Calculated properties

NbTa$_4$C$_5$ [C2/m], (100) face, 13.7 Å thick film / DFT (PBE) / DOS near E$_F$ (about ±0.2 eV): 0.286 states/eV per atom
PtSnHfSe$_6$ [P3m1], neutral Hf on the Pt site (Hf$_{\mathrm{Pt}}$), 36-atom simulation cell / PBE+D3(BJ) / computed gap between the highest occupied and lowest unoccupied levels: 0.000 eV
Al$_2$PAs [R3m], (11$\bar{2}$0) face, 9.9 Å thick film / DFT-LDA / EA: 4.89 eV
ThGe$_2$ (thorium digermanide) [I4$_1$/amd], (110) face, 5.7 Å thick film / r2SCAN meta-GGA / E$_{vac}$ − E$_F$: 3.73 eV
Al$_4$PAs$_3$ [Cm], (010) face, 8.0 Å thick film / DFT (PBE) / surface energy: 0.73 J m⁻²
GaIn$_2$AsSb$_2$ [P3m1], Te replacing Sb (Te$_{\mathrm{Sb}}$) (next to 1 Ga and 3 In), 1 in every 8 substituted / DFT (PBEsol) (remark: doubtful) / substitutional energy: -0.20 eV
CsCl-type CuY / DFT (PBEsol) / a-axis lattice constant: 3.424 angstrom / mass density: 6.309 g/cm^3 / nearest-neighbor distance averaged over all atoms: 2.965 angstrom / minimum distance between any two atoms: 2.965 angstrom [measured: a = 3.477 Å (CsCl type)]
phenacite-type trigermanium tetranitride, (0001) face, 6.2 Å thick film / PBE+D3 / EA: 5.14 eV